Calculations on the reaction C3H9Si* + H2 → C3H10Si + H* at a full inhibitor layer of (dimethylamino)trimethylsilane (bound by SiMe3(NMe2) + H* → SiC3H9* + C2H7N; 2.8 per nm²) on amorphous SiO₂ with 4.1 OH/nm² (cell footprint 1.45 nm², gas pressure set to 10 Pa) with transition-state theory on HSE06-D3(BJ)//r2SCAN+rVV10 (remark: r2SCAN+rVV10 missed its lab check on layers' densities and losses; one patch of a glass that a learned potential made; the loss may only thin the layer; the slab has a lower form) yield a log₁₀ of the net reaction rate per surface site (s⁻¹) at 150 °C, side reactions ignored of -26.7, a log₁₀ of the net reaction rate per surface site (s⁻¹) at 250 °C, side reactions ignored of -21.1, a log₁₀ of the net reaction rate per surface site (s⁻¹) at 350 °C, side reactions ignored of -17.2 and a log₁₀ of the net reaction rate per surface site (s⁻¹) at 450 °C, side reactions ignored of -14.4. Calculations on the reaction MoOCl4 → MoOCl3* + Cl* at a full inhibitor layer of ethanol (bound by EtOH → C2H5O* + ½ H2; 5.9 per nm²), less one molecule per cell, on bare molybdenum(110) (cell footprint 1.54 nm², gas pressure set to 10 Pa) with transition-state theory on optB88-vdW//r2SCAN+rVV10 (remark: not checked against measurements; an upper limit; other bonds change too; the adsorbed precursor is ionized, so this holds only at about one per cell; the inhibitors move aside, over an unknown barrier; the reference layer relaxed to a lower form; with estimated vibrations) yield a log₁₀ of the net reaction rate per surface site (s⁻¹) at 250 °C, side reactions ignored of 4.2, a log₁₀ of the net reaction rate per surface site (s⁻¹) at 400 °C, side reactions ignored of 4.1 and a log₁₀ of the net reaction rate per surface site (s⁻¹) at 550 °C, side reactions ignored of 4.1. Calculations on the reaction Mo(CO)6 → Mo(CO)5* + CO at a full inhibitor layer of benzotriazole (bound by benzotriazole + OH* → C6H4N3* + H2O; 3.6 per nm²) on amorphous Al₂O₃ with 7.2 OH/nm² (cell footprint 1.11 nm², gas pressure set to 10 Pa) with transition-state theory on rev-vdW-DF2//r2SCAN+rVV10 (remark: not checked against measurements; from a constrained structure, not a true saddle; one patch of a glass that a learned potential made; the final products' energy is unknown; the slab has a lower form; with estimated vibrations) yield a log₁₀ of the net reaction rate per surface site (s⁻¹) at 150 °C, side reactions ignored of -68.5, a log₁₀ of the net reaction rate per surface site (s⁻¹) at 250 °C, side reactions ignored of -55.5 and a log₁₀ of the net reaction rate per surface site (s⁻¹) at 350 °C, side reactions ignored of -46.6. Calculations on the reaction N-H* + Hf(NMe2)4 → N-Hf(NMe2)3* + HNMe2 (Hf(NMe2)4 = tetrakis(dimethylamido)hafnium) at a full inhibitor layer of CF3COOH (bound by CF3COOH + NH2* → C2O2F3* + NH3; 3.4 per nm²) on amorphous Si₃N₄ surface with 4.3 NH₂ nm⁻² and 4.3 NH nm⁻² (cell footprint 1.16 nm², gas pressure set to 10 Pa) with transition-state theory on rev-vdW-DF2//r2SCAN+rVV10 (remark: not checked against measurements; its edge-sharing tetrahedra may be unusually reactive; one patch of a glass that a learned potential made; the slab has a lower form; with estimated vibrations) yield a log₁₀ of the net reaction rate per surface site (s⁻¹) at 150 °C, side reactions ignored of -18.9, a log₁₀ of the net reaction rate per surface site (s⁻¹) at 250 °C, side reactions ignored of -16.5 and a log₁₀ of the net reaction rate per surface site (s⁻¹) at 350 °C, side reactions ignored of -14.9. Calculations on the reaction SiMe2(NMe2)2 → C6H17N2Si* + H* (by C-H scission, on the surface's metal atoms; SiMe2(NMe2)2 = bis(dimethylamino)dimethylsilane) on clean TiN(100) surface (cell footprint 1.16 nm², gas pressure set to 10 Pa) with transition-state theory on rev-vdW-DF2//r2SCAN+rVV10 (remark: this method missed its lab check on sticking probabilities; assumes that the H is carried off; with estimated vibrations) yield a log₁₀ of the net reaction rate per surface site (s⁻¹) at 150 °C, side reactions ignored of -10.4, a log₁₀ of the net reaction rate per surface site (s⁻¹) at 250 °C, side reactions ignored of -9.4, a log₁₀ of the net reaction rate per surface site (s⁻¹) at 350 °C, side reactions ignored of -8.8 and a log₁₀ of the net reaction rate per surface site (s⁻¹) at 450 °C, side reactions ignored of -8.3. With transition-state theory on rev-vdW-DF2//r2SCAN+rVV10, we obtain for the reaction [C2H5O]* + Ru(tmm)(CO)3 → [C2H5O]Ru(tmm)(CO)2* + CO (Ru(tmm)(CO)3 = tricarbonyl(trimethylenemethane)ruthenium) at a full inhibitor layer of ethanol (bound by EtOH → C2H5O* + ½ H2; 6.7 per nm²) on bare tungsten(110) (cell footprint 1.48 nm², gas pressure set to 10 Pa) (remark: not checked against measurements; from a constrained structure, not a true saddle; the final products' energy is unknown; with estimated vibrations) a log₁₀ of the net reaction rate per surface site (s⁻¹) at 150 °C, side reactions ignored of -63.9, a log₁₀ of the net reaction rate per surface site (s⁻¹) at 250 °C, side reactions ignored of -52.5 and a log₁₀ of the net reaction rate per surface site (s⁻¹) at 350 °C, side reactions ignored of -44.6. With transition-state theory on optB88-vdW//r2SCAN+rVV10, we obtain for the reaction [C2H5O]* + MoO2Cl2 → Cl* + [C2H5O]MoO2Cl at a full inhibitor layer of ethanol (bound by EtOH + OH* → C2H5O* + H2O; 5.9 per nm²) on amorphous HfO2 with 6.7 OH per nm² (1.19 nm² cell, gas at 10 Pa) (remark: not checked against measurements; from a constrained structure, not a true saddle; in the adsorbed product the ligand only bridges to the surface; one patch of a glass that a learned potential made; the constraint may raise the top; with estimated vibrations) a log₁₀ of the net reaction rate per surface site (s⁻¹) at 250 °C, side reactions ignored of 0.3, a log₁₀ of the net reaction rate per surface site (s⁻¹) at 400 °C, side reactions ignored of 0.0 and a log₁₀ of the net reaction rate per surface site (s⁻¹) at 550 °C, side reactions ignored of -0.1. Calculations on the reaction [C2H3O2]* + MoO2Cl2 → Cl* + [C2H3O2]MoO2Cl* at a full inhibitor layer of acetic acid (bound by AcOH + OH* → C2H3O2* + H2O; 4.1 per nm²), less one molecule per cell, on amorphous TiO2 with 4.1 OH per nm² (1.46 nm² cell, gas at 10 Pa) with transition-state theory on ωB97M-V//r2SCAN+rVV10 (remark: not checked against measurements; from a constrained structure, not a true saddle; one patch of a glass that a learned potential made; the product can fall back, so it assumes a further step that takes 1 s; with estimated vibrations) yield a log₁₀ of the net reaction rate per surface site (s⁻¹) at 250 °C, side reactions ignored of -8.7, a log₁₀ of the net reaction rate per surface site (s⁻¹) at 400 °C, side reactions ignored of -9.9 and a log₁₀ of the net reaction rate per surface site (s⁻¹) at 550 °C, side reactions ignored of -10.6. With transition-state theory on optB88-vdW//r2SCAN+rVV10, we obtain for the reaction RuO4 → RuO3* + O* at a full inhibitor layer of HCOOH (bound by HCOOH → CHO2* + ½ H2; 7.6 per nm²) on bare ruthenium(0001) (cell footprint 1.57 nm², gas pressure set to 10 Pa) (remark: not checked against measurements; from a constrained structure, not a true saddle; other bonds change too; the product can fall back, so it assumes a further step that takes 1 s; the top may be a constrained point on the way into the layer; with estimated vibrations) a log₁₀ of the net reaction rate per surface site (s⁻¹) at 150 °C, side reactions ignored of -7.1, a log₁₀ of the net reaction rate per surface site (s⁻¹) at 250 °C, side reactions ignored of -7.3 and a log₁₀ of the net reaction rate per surface site (s⁻¹) at 350 °C, side reactions ignored of -8.2. With transition-state theory on optB88-vdW//r2SCAN+rVV10, we obtain for the reaction C2H5S* + H2O → EtSH + OH* at a full inhibitor layer of ethanethiol (bound by EtSH → C2H5S* + ½ H2; 6.1 per nm²) on bare copper(111) (cell footprint 1.48 nm², gas pressure set to 10 Pa) (remark: r2SCAN+rVV10 missed its lab check on layers' densities and losses; a lower path may exist) a log₁₀ of the net reaction rate per surface site (s⁻¹) at 150 °C, side reactions ignored of -13.8, a log₁₀ of the net reaction rate per surface site (s⁻¹) at 250 °C, side reactions ignored of -10.2, a log₁₀ of the net reaction rate per surface site (s⁻¹) at 350 °C, side reactions ignored of -7.7 and a log₁₀ of the net reaction rate per surface site (s⁻¹) at 450 °C, side reactions ignored of -5.9. With transition-state theory on ωB97M-V//r2SCAN+rVV10, we obtain for the reaction O-[C3H9Si]* + MoO2Cl2 → O-MoOCl2(O[C3H9Si])* at a full inhibitor layer of (dimethylamino)trimethylsilane (bound by SiMe3(NMe2) + H* → SiC3H9* + C2H7N; 2.7 per nm²), less one molecule per cell, on amorphous WO₃ with an OH density of 4.1 nm⁻², as a model of native W oxide (cell footprint 1.46 nm², gas pressure set to 10 Pa) (remark: not checked against measurements; one patch of a glass that a learned potential made; the product can fall back, so it assumes a further step that takes 1 s; with estimated vibrations) a log₁₀ of the net reaction rate per surface site (s⁻¹) at 250 °C, side reactions ignored of -11.3, a log₁₀ of the net reaction rate per surface site (s⁻¹) at 400 °C, side reactions ignored of -10.4 and a log₁₀ of the net reaction rate per surface site (s⁻¹) at 550 °C, side reactions ignored of -11.2.